Simulation summary

At the r²SCAN level, C_O-V_O in alpha-quartz SiO₂ (remark: C_O–v_O(0) has rearranged away from the named sites) shows a binding energy (positive if they attract) (C_O(0) + v_O(0) → C_O–v_O(0)) of 1.06 eV.
At the HSE06 level, C_Si-Crᵢ in Si shows a binding energy (positive if they attract) (C_Si(0) + Cr_i(+1) → C_Si–Cr_i(+1)) of -0.21 eV and a binding energy (positive if they attract) (C_Si(0) + Cr_i(0) → C_Si–Cr_i(0)) of 0.32 eV.
At the PBE0 level, F on O's site next to a vacancy of Hf in HfO2 (Pca21) (remark: F_O–v_Hf(+1) can rearrange into a lower defect; the host may rearrange around F_O–v_Hf(+1); F_O–v_Hf can rearrange into a lower defect; v_Hf(0) can rearrange into a lower defect; the host may rearrange around v_Hf(0); v_Hf can rearrange into a lower defect) shows a binding energy (positive if they attract) (F_O(+1) + v_Hf(0) → F_O–v_Hf(+1)) of 0.60 eV.
According to HSE06, Al_Hf-Y_Zr in hafnium zirconium oxide (HfZrO₄) (Pc) (an ordered alloy) (remark: the host may rearrange around Al_Hf–Y_Zr(0); the host may rearrange around Al_Hf(+1); the host may rearrange around Y_Zr(+1)) has a binding energy (positive if they attract) (Fermi level at the host's own trapped hole's level) of 1.08 eV.
At the HSE06 level, Al_Zr-Sr_Zr in m-ZrO₂ (remark: the host may rearrange around Al_Zr–Sr_Zr(0); the host may rearrange around Sr_Zr(0)) shows a binding energy (positive if they attract) (Al_Zr(0) + Sr_Zr(0) → Al_Zr–Sr_Zr(0)) of 1.35 eV.
According to PBE0, Ca on Ga's site next to a vacancy of O in beta-Ga2O3 (C2/m) has a binding energy (positive if they attract) (Ca_Ga(+1) + v_O(+2) → Ca_Ga–v_O(+3)) of 0.48 eV, a binding energy (positive if they attract) (Ca_Ga(0) + v_O(+2) → Ca_Ga–v_O(+2)) of 0.63 eV, a binding energy (positive if they attract) (Ca_Ga(-1) + v_O(+2) → Ca_Ga–v_O(+1)) of 1.03 eV and a binding energy (positive if they attract) (Ca_Ga(-1) + v_O(0) → Ca_Ga–v_O(-1)) of 0.50 eV.
According to HSE06, Mg_Al-V_Al in theta-Al₂O₃ (C2/m) (remark: Mg_Al–v_Al(-3) may not be converged; Mg_Al–v_Al can rearrange into a lower defect) has a binding energy (positive if they attract) (Mg_Al(-1) + v_Al(-2) → Mg_Al–v_Al(-3)) of -0.54 eV.
According to HSE06, B on Si's site next to O on N's site in Si2N2O (Cmc21) has a binding energy (positive if they attract) (Fermi level at the valence band's top) of 0.68 eV, a binding energy (positive if they attract) (Fermi level at mid-gap) of 2.01 eV and a binding energy (positive if they attract) (between neutral defects) of 5.59 eV.
At the PBE0 level, As_Ge-V_Ge in tetragonal GeO₂ (remark: As_Ge–v_Ge can rearrange into a lower defect; v_Ge(-4) may not be converged; v_Ge can rearrange into a lower defect) shows a binding energy (positive if they attract) (As_Ge(+1) + v_Ge(-4) → As_Ge–v_Ge(-3)) of 1.88 eV.
At the PBE0 level, Ge on Y's site next to Ge on Y's site in cubic Y2O3 (Ia-3) (remark: some electrons of Ge_Y–Ge_Y(-4) may be the host's own; the host may rearrange around Ge_Y–Ge_Y(-4); some electrons of Ge_Y(-2) may be the host's own) shows a binding energy (positive if they attract) (Ge_Y(-2) + Ge_Y(-2) → Ge_Y–Ge_Y(-4)) of -0.01 eV.
At the r²SCAN level, S on C's site next to interstitial C in 4H-SiC (P63mc) shows a binding energy (positive if they attract) (S_C(+2) + C_i(-1) → S_C–C_i(+1)) of 1.07 eV.
At the HSE06 level, As on N's site next to C on Ga's site in wurtzite GaN (P63mc) (remark: As_N–C_Ga(+5) may not be converged; As_N–C_Ga can rearrange into a lower defect) shows a binding energy (positive if they attract) (Fermi level at the valence band's top) of 2.16 eV.
At the PBE0 level, Ti_Hf-Y_Hf in hafnon (HfSiO₄) shows a binding energy (positive if they attract) (Ti_Hf(+1) + Y_Hf(0) → Ti_Hf–Y_Hf(+1)) of 0.53 eV, a binding energy (positive if they attract) (Ti_Hf(0) + Y_Hf(0) → Ti_Hf–Y_Hf(0)) of 0.20 eV, a binding energy (positive if they attract) (Ti_Hf(0) + Y_Hf(-1) → Ti_Hf–Y_Hf(-1)) of 0.02 eV, a binding energy (positive if they attract) (Ti_Hf(-1) + Y_Hf(-1) → Ti_Hf–Y_Hf(-2)) of -0.32 eV and a binding energy (positive if they attract) (Ti_Hf(-2) + Y_Hf(-1) → Ti_Hf–Y_Hf(-3)) of -0.65 eV.
At the HSE06 level, Al_Ga-F_O in indium gallium zinc oxide (InGaZnO₄) (P2/m) (an ordered alloy) shows a binding energy (positive if they attract) (Al_Ga(0) + F_O(+1) → Al_Ga–F_O(+1)) of 0.08 eV.
At the r²SCAN level, Ca_Al-Y_Al in aluminum nitride (AlN) shows a binding energy (positive if they attract) (Ca_Al(+1) + Y_Al(0) → Ca_Al–Y_Al(+1)) of 0.02 eV, a binding energy (positive if they attract) (Ca_Al(0) + Y_Al(0) → Ca_Al–Y_Al(0)) of -0.05 eV and a binding energy (positive if they attract) (Ca_Al(-1) + Y_Al(0) → Ca_Al–Y_Al(-1)) of -0.10 eV.
According to r²SCAN, B_N-C_N in h-BN (remark: B_N(+1) may not be converged) has a binding energy (positive if they attract) (B_N(+1) + C_N(0) → B_N–C_N(+1)) of 1.95 eV.
According to HSE06, Be_In-Se_P in indium phosphide (InP) has a binding energy (positive if they attract) (Be_In(-1) + Se_P(+1) → Be_In–Se_P(0)) of 0.43 eV.
At the HSE06 level, Si_Ga-V_As in gallium arsenide (GaAs) (remark: Si_Ga–v_As can rearrange into a lower defect; v_As can rearrange into a lower defect) shows a binding energy (positive if they attract) (Si_Ga(+1) + v_As(+1) → Si_Ga–v_As(+2)) of -0.11 eV and a binding energy (positive if they attract) (Si_Ga(+1) + v_As(-1) → Si_Ga–v_As(0)) of 0.39 eV.
At the HSE06 level, Si_Ga-V_As in CuAu-I ordered InGaAs₂ (P4̄m2) (an ordered alloy) shows a binding energy (positive if they attract) (Fermi level at the valence band's top) of -0.68 eV, a binding energy (positive if they attract) (Fermi level at mid-gap) of -0.46 eV, a binding energy (positive if they attract) (Fermi level at the conduction band's bottom) of 0.12 eV and a binding energy (positive if they attract) (between neutral defects) of 0.12 eV.
At the r²SCAN level, Hf_La-Hᵢ in hexagonal La₂O₃ (P3̄m1) shows a binding energy (positive if they attract) (Hf_La(+1) + H_i(+1) → Hf_La–H_i(+2)) of 0.46 eV and a binding energy (positive if they attract) (Hf_La(+1) + H_i(-1) → Hf_La–H_i(0)) of 0.37 eV.
At the HSE06 level, N_P-S_P in gallium phosphide (GaP) (remark: the host may rearrange around N_P–S_P(-1)) shows a binding energy (positive if they attract) (N_P(0) + S_P(+1) + 2 e⁻ → N_P–S_P(-1)) of 0.71 eV.
At the PBE0 level, Ga on Zn's site next to Na on Zn's site in wurtzite ZnO (P63mc) (remark: a level of Na_Zn may be missing) shows a binding energy (positive if they attract) (Ga_Zn(+1) + Na_Zn(-1) → Ga_Zn–Na_Zn(0)) of 0.56 eV.